| Formula | Symmetry | Case | Functional | Remark | Result |
|---|---|---|---|---|---|
| Ta2WB2 | P4/mbm | (100) surface, 15.2 Å film | r²SCAN | - | vacuum work function 4.27 eV |
| BeCd4S5 | I-4, no. 82 | - | PET-OMAD-S+D3(BJ) (machine-learned potential) | - | heat of formation -0.75 eV atom⁻¹ |
| Li5AgO4 | C2/m, no. 12 | - | mBJ | - | 50th-percentile optical transition energy 4.594 eV |
| Na2MnSiO4 | Pc, no. 7 | neutral Mn self-interstitial (Mn_i), 32-atom host supercell, chemical potentials taken from the elemental phases | HSE | doubtful: it includes the strain energy of another functional's geometry | formation energy E_f 4.86 eV |
| La2Pt3AgGe4 | C222, no. 21 | Zn-on-Ge substitution (ZnGe) (site 3 of 3), substituted fraction x = 1/12 | SOGGA | - | mean density of states in a window of roughly ±0.4 eV centred on EF 0.487 states/eV per atom |
| TiMoPd6 | Pmm2 | neutral Pd vacancy (site 4 of 4), 32-atom cell, from the pure elements | r²SCAN | - | formation energy E_f 2.05 eV |
| SrLa2Sn2(100) slab | P4/mbm, no. 127 | slab thickness = 13.5 Å | SG4 | doubtful: it includes the strain energy of another functional's geometry | surface energy σ 1.06 J/m² |
| Hf2Se3 | R-3 | neutral H interstitial, 30-atom cell | r²SCAN | - | mean density of states in a window of roughly ±0.4 eV centred on EF 0.381 states/eV per atom |
| TiPtNiZn(100) slab | I-4m2, no. 119 | slab thickness = 3.8 Å | WC | doubtful | vacuum work function 4.29 eV |
| ZrSnS4 | Imma, no. 74 | - | HSE03 | - | calculated E_gap 0.99 eV |
| CoRhF6 | R-3, no. 148 | - | GGA-PBEsol | - | mean atomic volume 11.9 A^3/atom |
| SrNb6Sn6 | P6/mmm, no. 191 | neutral vacancy on the Sn sublattice (VSn) (site 1 of 3), 26-atom supercell | r²SCAN | - | average outward relaxation of the first-neighbor shell around the defect 0.037 Å; largest host-atom relaxation distance 0.111 Å |